Calculated properties

With r2SCAN meta-GGA, we obtain for a neutral W vacancy in TiWN2 in Pmm2 (32-atom cell, from the pure elements) an E$_f$ of 2.14 eV.

Calculations on a 2D sheet of SnPtS$_2$Se$_2$ in Pm, No. 6 (3 layers) with GGA-PBE (remark: doubtful) yield a conduction band minimum below the vacuum level of 4.37 eV.